Calculated properties

According to DFT (PBEsol), Au1 Nb3 (P4/mmm, #123) has a bulk elastic modulus of 192 GPa. At the DFT (PBEsol) level, AgAl3As2Te2 (P-4m2) (-1.6% biaxial strain in the (100) plane) shows a volume of 25.7 Å^3/atom. At the r2SCAN meta-GGA level, Nb1 Zn6 Zr1 (P4/mmm, #123) shows a phonon contribution to the basal-plane electrical resistivity at 300 K of 26.75 micro-ohm cm, a 300 K lattice-scattering resistivity along c of 32.37 micro-ohm cm, a λ_e-ph of 0.391 and an electronic MFP λ_e (T = 300 K) of 6.314 nm. According to MACE-MPA-0 (machine-learned potential), Al2 Mg1 Sr1 Zn1 (I-4m2, #119) has a single-crystal elastic constant C44 of 33.14 GPa, a ν_VRH of 0.251, a polycrystalline longitudinal elastic wave velocity v_l of 4.692 km/s, a shear sound speed (polycrystalline) of 2.706 km/s and a θ_D^el of 312.8 K. At the r2SCAN+D3(BJ) level, Fr2 Ga2 O1 P2 (C2/m, #12) shows a volume of 25.5 Å^3/atom. According to CAM-B3LYP, Mg2 Se3 Sn2 Te1 (Cm, #8) (-2% biaxial strain parallel to (100)) has a computed smallest direct gap of 3.067 eV. According to DFT-LDA, Ba1 Cd1 Se2 (P6_3/mmc, #194) has a computed E_g of 0.80 eV. According to SG4, Ba1 Cu2 Mg2 (I4/mmm, #139) (uniaxially strained by -1.5% along [001]) (remark: without LO-TO splitting) has an ω_max(Γ) of 248 1/cm. According to DFT-LDA, Pt1 S1 Sn1 (Pca2_1, #29) (remark: doubtful: it includes the strain energy of another functional's geometry) has a ΔH_f of -0.69 eV atom⁻¹. According to DFT (PBEsol), Cr1 Zr4 (R-3m, #166) has a volume of 19.8 Å^3/atom. At the r2SCAN meta-GGA level, RbCsMgBrCl3 (I4mm) (+2% biaxial strain in the (001) plane) shows a min. optical phonon freq. at Γ (imag. as negative) of 47.49 1/cm. At the PET-MAD-S 1.6 (machine-learned potential) level, CaLaIn4 (Imm2) (-1% uniaxial strain along [100]) shows a volume of 27.2 Å^3/atom. At the DFT (PBEsol) level, Te1 Zr1 (P-6m2, #187) (+0.8% biaxial strain parallel to (10-10)) (remark: without LO-TO splitting) shows an ω_max(Γ) of 205 1/cm. According to HSE06 hybrid DFT, Al4 Pt1 Rh3 (Pmmm, #47) (at 3 GPa) has a computed E_g of 0.00 eV. According to DFT (PBEsol), Al3 B2 Ga1 Sb6 (P3m1, #156) (remark: without LO-TO splitting) has an ω_max(Γ) of 567 1/cm. At the rVV10 level, W2CSe2 (R-3m) shows a min. optical phonon freq. at Γ (imag. as negative) of 100.3 1/cm. According to r2SCAN meta-GGA, La1 O3 Sc1 (C2/c, #15) has a bulk elastic modulus of 158 GPa. According to optPBE-vdW, Bi1 Na1 O6 Sc2 (R3, #146) (at 4 GPa) has a computed E_g of 1.63 eV. At the LDA (VWN) level, Ag3CuAl4 (P4/mmm) shows a computed E_g of 0.00 eV. At the LDA (VWN) level, Ge2 Sc1 (Cmcm, #63) (-1% biaxial strain parallel to (001)) shows an electronic density of states near the Fermi level (within about 0.2 eV) of 0.403 states/eV per atom. At the HSE06 hybrid DFT level, Cu1 Fr2 I6 Mo1 (Fm-3m, #225) (at 0.5 GPa) (remark: not the ground state) shows a net spin moment of 0.30 μB per atom. At the MGGAC level, ordered MgSe0.5Te0.5 (P4/mmm, #123) (+2.25% [100]/[001] shear strain) shows a computed smallest direct gap of 2.015 eV. According to PET-MAD-S 1.6 (machine-learned potential), Au2 Ba1 In1 Zn1 (F222, #22) has a volume of 24.6 Å^3/atom. At the r2SCAN meta-GGA level, N4 Ti3 W1 (Pmm2, #25) shows a computed E_g of 0.00 eV. According to SCAN0, TlNbOBr4 (C2) (+5.4% shear strain between [010] and [100]) has a computed smallest direct gap of 3.064 eV. At the DFT (PBEsol) level, Rh1 Y2 (Fm-3m, #225) shows a ΔH_f of -0.52 eV atom⁻¹. At the r2SCAN meta-GGA level, TiNi2Ge (P63/mmc) (on the lattice of ZrNi2Ge) shows a mean nearest-neighbor separation of 2.493 Å and an average distance from the Ti site to its 8 nearest neighbors of 2.688 Å. At the PBEsol+DMFT level, beta-V2N (P-31m, #162) shows a maximum dynamically screened moment of a d shell in the paramagnetic state of 0.149 Bohr magnetons, a maximum short-time (τ = 0) d-shell moment of 1.807 Bohr magnetons and a quasiparticle mass enhancement 1/Z of 1.298. At the r2SCAN+D3(BJ) level, S1 W2 (P4/nmm, #129) (at the lattice parameters of Nb2S) shows a mean nearest-neighbor separation of 2.570 Å and an average distance from the W site to its first coordination shell of 2.855 Å. According to DFT (PBEsol), Zr2InN MAX phase (-1.5% biaxial strain parallel to (0001)) has an electronic density of states near the Fermi level (within about 0.2 eV) of 0.375 states/eV per atom, an E_strained − E_unstrained of 6.145 meV atom⁻¹ and an average of the two in-plane principal stresses (tension taken as positive) of -4.191 GPa. At the r2SCAN+SOC level, Ag1 As2 Ba1 Cu1 (I-4m2, #119) (at the lattice parameters of BaMgCuAs2) shows a computed E_g of 0.00 eV. At the r2SCAN meta-GGA level, Cs1 Rb1 S1 (R-3m, #166) shows a computed smallest direct gap of 2.560 eV.